Simulation summary

Compound; Space group; Case; Method; Result; observed
AgZnBSe3; I-4, No. 82; -; r²SCAN+rVV10; "crystal density 5.81 g/cm3; formation energy ΔE_cp relative to the most competing phases 38 meV per atom; E_coh per atom 3.56 eV per atom"; -
CoPdGe; P-62m; -; DFT (r2SCAN); "crystal density 9.61 g/cm3; formation energy ΔE_cp relative to the most competing phases 80 meV per atom; E_coh per atom 4.45 eV per atom; total DOS at the Fermi energy 0.40 per eV per atom"; -
Ba2Ni2O5; I41/amd; -; DFT (r2SCAN); "crystal density 5.70 g/cm3; formation energy ΔE_cp relative to the most competing phases 112 meV per atom; E_coh per atom 4.96 eV per atom"; -
Ca3Y3Ni4Al6O24; R-3c, No. 167; -; DFT (r2SCAN); "crystal density 4.47 g/cm3; formation energy ΔE_cp relative to the most competing phases 64 meV per atom; E_coh per atom 5.90 eV per atom"; -
CrTiMoO6; P-421m; -; r²SCAN+U; "crystal density 5.10 g/cm3; formation energy ΔE_cp relative to the most competing phases 13 meV per atom"; -
NaCuO; I4/mmm; -; DFT (r2SCAN); "crystal density 3.84 g/cm3; formation energy ΔE_cp relative to the most competing phases -49 meV per atom; E_coh per atom 3.71 eV per atom"; -
Sr-Sn compound SrSn3; P-3m1, No. 164; non-spin-polarized; r²SCAN+rVV10; "crystal density 5.47 g/cm3; E_coh per atom 3.52 eV per atom; total DOS at the Fermi energy 0.065 per eV per atom"; -
Sc-Mo-Cr-Mn compound ScMoCrMn3; P63mc, No. 186; non-spin-polarized; DFT (r2SCAN); "crystal density 7.61 g/cm3; E_coh per atom 3.54 eV per atom; total DOS at the Fermi energy 1.226 per eV per atom"; -
CsFe3Mo2O11 (cesium iron molybdenum oxide); P321, No. 150; -; r²SCAN+U; "crystal density 4.06 g/cm3; formation energy ΔE_cp relative to the most competing phases 83 meV per atom"; -
Pt2ZrSe4 (platinum zirconium selenide); C2/m, No. 12; -; r²SCAN+rVV10; "crystal density 8.67 g/cm3; formation energy ΔE_cp relative to the most competing phases 152 meV per atom; E_coh per atom 4.90 eV per atom; total DOS at the Fermi energy 0.27 per eV per atom"; -
ordered Mg0.8Hg0.2O; P21/m, No. 11; -; r²SCAN+rVV10; "crystal density 5.82 g/cm3; formation energy ΔE_cp relative to the most competing phases 52 meV per atom; E_coh per atom 4.68 eV per atom"; -
Ta-Nb-Mn-Sn compound TaNb7Mn16Sn8; I4mm, No. 107; -; DFT (r2SCAN); "crystal density 8.22 g/cm3; formation energy ΔE_cp relative to the most competing phases 37 meV per atom; E_coh per atom 4.17 eV per atom; total DOS at the Fermi energy 0.52 per eV per atom"; -
BaSrYTaO6; Pc, No. 7; -; DFT (r2SCAN); "crystal density 6.72 g/cm3; formation energy ΔE_cp relative to the most competing phases 12 meV per atom; E_coh per atom 6.76 eV per atom"; -
Bi2AlO5 (bismuth aluminum oxide); P-1, No. 2; -; r²SCAN+rVV10; "crystal density 8.34 g/cm3; formation energy ΔE_cp relative to the most competing phases 56 meV per atom; E_coh per atom 4.76 eV per atom"; -
Tc5RuSb; P21/m; no spin; DFT (r2SCAN); "crystal density 10.52 g/cm3; E_coh per atom 5.74 eV per atom; total DOS at the Fermi energy 0.795 per eV per atom"; -
CaHfO (calcium hafnium oxide); P3m1, No. 156; -; DFT (r2SCAN); "crystal density 7.76 g/cm3; formation energy ΔE_cp relative to the most competing phases 35 meV per atom; E_coh per atom 5.87 eV per atom; total DOS at the Fermi energy 0.22 per eV per atom"; -
V-In-Sn compound V6InSn; P4/mmm, No. 123; -; DFT (r2SCAN); "crystal density 7.15 g/cm3; formation energy ΔE_cp relative to the most competing phases 42 meV per atom; E_coh per atom 4.26 eV per atom; total DOS at the Fermi energy 0.81 per eV per atom"; -
Sc2ZrTaN5; C2/m; no spin; DFT (r2SCAN); "crystal density 6.39 g/cm3; E_coh per atom 6.83 eV per atom"; -
Co2Ni4N (cobalt nickel nitride); Cmmm, No. 65; -; DFT (r2SCAN); "crystal density 8.40 g/cm3; formation energy ΔE_cp relative to the most competing phases 111 meV per atom; E_coh per atom 4.60 eV per atom; total DOS at the Fermi energy 0.78 per eV per atom"; -
SbAs; Pmna; -; r²SCAN+rVV10; "crystal density 5.96 g/cm3; formation energy ΔE_cp relative to the most competing phases 39 meV per atom; E_coh per atom 2.90 eV per atom; total DOS at the Fermi energy 0.10 per eV per atom"; SbAs (hexagonal, R-3m): density = 6 g/cm³ (298 K)
MnCoP (manganese cobalt phosphide); Pnma, No. 62; -; DFT (r2SCAN); "crystal density 7.10 g/cm3; E_coh per atom 4.41 eV per atom; total DOS at the Fermi energy 0.29 per eV per atom"; -
Sc2FeRh5B2 (scandium iron rhodium boride); P4/mbm, No. 127; -; DFT (r2SCAN); "crystal density 8.65 g/cm3; formation energy ΔE_cp relative to the most competing phases -52 meV per atom; E_coh per atom 6.04 eV per atom; total DOS at the Fermi energy 0.27 per eV per atom"; -
MnRhZrO5; Cc; -; r²SCAN+U; "crystal density 6.10 g/cm3; formation energy ΔE_cp relative to the most competing phases 87 meV per atom"; -
Sr-Ti-Au compound SrTi3Au5; Imma, No. 74; -; DFT (r2SCAN); "crystal density 10.92 g/cm3; formation energy ΔE_cp relative to the most competing phases 56 meV per atom; E_coh per atom 4.19 eV per atom; total DOS at the Fermi energy 0.46 per eV per atom"; -
PbAu2O5 (lead gold oxide); Imma, No. 74; -; r²SCAN+rVV10; "crystal density 8.90 g/cm3; formation energy ΔE_cp relative to the most competing phases 183 meV per atom; E_coh per atom 3.50 eV per atom"; -
Dy2MoO5; P4/m; -; DFT (r2SCAN); "crystal density 7.94 g/cm3; formation energy ΔE_cp relative to the most competing phases 28 meV per atom"; -
ordered Na0.125Li0.875I; Fm-3m, No. 225; -; DFT (r2SCAN); "crystal density 4.01 g/cm3; formation energy ΔE_cp relative to the most competing phases 26 meV per atom; E_coh per atom 2.76 eV per atom"; -
BaSnMoO6 (barium tin molybdenum oxide); Pc, No. 7; -; DFT (r2SCAN); "crystal density 5.41 g/cm3; formation energy ΔE_cp relative to the most competing phases 59 meV per atom; E_coh per atom 5.51 eV per atom"; -
Ti4CO2; P-3m1, No. 164; -; r²SCAN+rVV10; "crystal density 5.02 g/cm3; formation energy ΔE_cp relative to the most competing phases 184 meV per atom; E_coh per atom 6.57 eV per atom; total DOS at the Fermi energy 0.49 per eV per atom"; -
ZnSeF6; P63mc; -; r²SCAN+rVV10; "crystal density 4.15 g/cm3; formation energy ΔE_cp relative to the most competing phases 83 meV per atom; E_coh per atom 3.26 eV per atom"; -
Sc2Ta2N (scandium tantalum nitride); P4/nmm, No. 129; -; DFT (r2SCAN); "crystal density 9.29 g/cm3; formation energy ΔE_cp relative to the most competing phases 54 meV per atom; E_coh per atom 6.58 eV per atom; total DOS at the Fermi energy 0.74 per eV per atom"; -
CoWO4(CO2); Pc; -; r²SCAN+U+rVV10; "crystal density 5.51 g/cm3; formation energy ΔE_cp relative to the most competing phases 57 meV per atom"; -